Calculations on the band of the rock of CH3 bonded to Si (the higher in wavenumber of 2 such; 3 modes per cell) at the reacting site after the step Si-H* + SiMe3(NMe2) → Si-SiMe3* + HNMe2 on Si(111) with each topmost Si atom capped by a single H (supercell cross-section 1.2 nm²) with DFT (PBEsol) (remark: not checked against measurements; the product may have lower forms) yield an IR intensity per cell from the dynamic dipole normal to the surface of 68 km/mol.